Computed values

At the G0W0@r²SCAN level, Sr2FeH6 (space group Fm-3m) (start: r²SCAN) shows a direct QP gap minus fundamental QP gap (G_0W_0 from r2SCAN) of 0.04 eV.

At the G0W0@r²SCAN level, CsNbMoO6 (space group Ima2) (start: r²SCAN) shows a direct QP gap minus fundamental QP gap (G_0W_0 from r2SCAN) of 0.05 eV.